Within HSE03, a two-dimensional (2D) nanosheet of W$_2$Nb$_2$Te$_3$Se$_5$ (remark: doubtful: the step to a band edge, which was taken from another method's bands, may not hold here) is found to have an ionization potential (IP) of 5.47 eV.

Within DFT-PBEsol, PbZnSc$_2$ in P4/mmm is found to have a heat of formation of -0.37 eV/atom.

Within DFT-PBEsol, the (100) surface of tantalum pentoxide (Ta$_2$O$_5$) in Pmmn (slab thickness = 7.7 Å) is found to have an average nearest-neighbor distance of 1.898 Å, a distance between the top and bottom atomic planes of the slab of 6.315 Å and a shortest interatomic distance of 1.851 Å.

Within DFT-PBEsol, AlGa$_3$In$_2$N$_6$ in P3m1 is found to have an elastic constant C$_{13}$ of 93.26 GPa, an elastic constant C$_{33}$ of 345.1 GPa and an elastic constant C$_{44}$ of 67.53 GPa.

A two-dimensional (2D) nanosheet of VNb$_2$Mo$_3$S$_{12}$ was studied in DFT (LDA) (remark: doubtful), where its density of states within about 0.4 eV of the Fermi energy equals 0.466 states/eV per atom.

NbWS$_2$Se$_2$ in P3m1 was studied in PBE+D3(BJ), where its cell parameter a equals 3.285 Å and its unit-cell parameter c equals 12.33 Å.

sodium sulfate-V was studied in HSE03, where its computed energy gap equals 6.74 eV.

RbCsSBr$_3$I$_3$ in R3m was studied in PET-MAD-S 1.6 (machine-learned potential), where its heat of formation equals -0.96 eV/atom.

Within MACE-MPA-0 (machine-learned potential), a neutral C interstitial in alpha-Ti in P63/mmc (36-atom cell, from the pure elements) is found to have an E$_{form}$ of -1.61 eV.

Within DFT-PBE, a slab cut parallel to the (001) plane of AlPd (with a thickness of about 7 Å) is found to have a density of states within about 0.2 eV of the Fermi energy of 0.318 states/eV per atom.

Within PBE+D3(BJ), a two-dimensional (2D) nanosheet of TiSSe in P6$_3$mc (N = 2 layers) (remark: doubtful) is found to have an ionization potential (IP) of 6.18 eV.

WTi(001) surface in P2$_1$/m (slab thickness = 10.3 Å) was studied in DFT-PBEsol, where its density of states within about 0.2 eV of the Fermi energy equals 1.403 states/eV per atom.

Within DFT-PBE, Zn$_3$MgGe$_4$O$_{12}$ in C2 is found to have a calculated density of 4.769 g/cc, an average nearest-neighbor distance of 1.816 Å, a cell parameter a of 10.11 Å, a lattice parameter b of 9.406 Å, a unit-cell parameter c of 5.439 Å and a β (conventional cell) of 108.8 deg.

Within PET-OMat-S (machine-learned potential), the (001) surface of rock-salt SnSe in Fm-3m (9.1 Å film) is found to have a surface formation energy of 0.18 J/m^2.

A Ba$_{\mathrm{i}}^{×}$ center in IrBa$_2$O$_4$ in I4/mmm (supercell size: 35 atoms, reference: pure elements) was studied in DFT-r2SCAN (remark: doubtful), where its E$_{form}$ equals 1.92 eV.

Within DFT-r2SCAN, a V$_{\mathrm{N}}^{×}$ center (next to 6 Sc) in ordered Sc$_{0.5}$In$_{0.5}$N in R-3m (supercell size: 32 atoms, reference: pure elements) is found to have an E$_{form}$ of 4.71 eV.

Within DFT-PBE, Sc$_2$PCl$_3$ in P4/mmm is found to have a cell parameter a of 5.229 Å and a unit-cell parameter c of 5.001 Å.

Within WC, CuPt-ordered GaP$_{0.5}$As$_{0.5}$(11-20) surface in R3m (slab thickness = 6.0 Å) (remark: doubtful: it includes the strain energy of another functional's geometry) is found to have a surface formation energy of 0.80 J/m^2.

Within PBE+D3(BJ), AlVSe4 in P2/m is found to have an average layer spacing d$_{avg}$ of 5.765 Å.

Within DFT-PBE, brizziite (sodium antimonate) is found to have a largest normal-mode wavenumber at the simulation cell's Brillouin-zone center of 620.7 cm⁻¹.

Within DFT-PBEsol, the (101) surface of ditungsten boride (W$_2$B) in I4/mcm (slab thickness = 3.6 Å) is found to have a density of states within about 0.2 eV of the Fermi energy of 0.704 states/eV per atom.

Within DFT-PBEsol, the (0001) surface of Cu2Al3 in P-3m1 (10.0 Å film) is found to have an average nearest-neighbor distance of 2.477 Å, a distance between the top and bottom atomic planes of the slab of 8.456 Å and a shortest interatomic distance of 2.457 Å.

Within DFT-PBEsol, Pd substituting for Co in Co2B in I4/mcm (6.25% Pd) is found to have a density of states within about 0.4 eV of the Fermi energy of 1.006 states/eV per atom, a spin polarisation near the Fermi level of -50.47 % and a highest spin moment of any atom of 1.252 μ_B.

Within DFT-PBEsol, the (110) surface of AgCuIn4 in Cmme (4.7 Å film) (remark: doubtful) is found to have a density of states within about 0.2 eV of the Fermi energy of 0.463 states/eV per atom.